Simulation summary

r2SCAN+U gives the (10-17) surface plane of rhombohedral LaCuO$_{3}$ (R-3c) (remark: may be polar) a surface energy σ of 1.4 J/m².